Simulation summary

| Compound | Symmetry | System | Functional | Remark | Result |
|---|---|---|---|---|---|
| trigonal ScNb3C2P2 | P3m1 | +0.5% uniaxial strain along [1-100] | GGA-PBEsol | - | DOS within ~0.2 eV of E_F 0.230 states/eV per atom; E_strain 0.300 meV/atom; uniaxial stress σ (positive in tension) 1.418 GPa |
| BaRh2S6 | P-31m | - | r2SCAN-L | - | DOS within ~0.2 eV of E_F 0.498 states/eV per atom |
| tetragonal Sr2Zn4Ga3Sn | P-4m2 | at 2 GPa | LDA | - | DOS within ~0.2 eV of E_F 0.343 states/eV per atom |
| tetragonal Y2TaNbSn2 | P-4m2 | +1.5% shear strain between [110] and [001] | r²SCAN | - | DOS within ~0.2 eV of E_F 0.972 states/eV per atom; E_strain 0.851 meV/atom; stress in shear 0.764 GPa |
| tetragonal Ta2V | I4/mmm | - | HSE06 | - | DOS within ~0.2 eV of E_F 1.198 states/eV per atom; avg. Fermi velocity v_F 4.758 10⁵ m/s; arithmetic mean of the Voigt and Reuss shear moduli 47.99 GPa; Hill-averaged Young's modulus 133.4 GPa; stiffness matrix element C11 302.4 GPa; stiffness matrix element C12 135.3 GPa |
| 1T-platinum diselenide | P-3m1 | +1.8% shear strain between [1-100] and [11-20] | r2SCAN+rVV10 | - | DOS within ~0.2 eV of E_F 0.131 states/eV per atom; E_strain 1.309 meV/atom; stress in shear 1.089 GPa |
| BaPdSb2 | Cmcm | - | HISS | doubtful | DOS within ~0.2 eV of E_F 0.280 states/eV per atom |
| orthorhombic PbCu2O3 | Cmmm | - | r²SCAN | - | DOS within ~0.2 eV of E_F 0.321 states/eV per atom |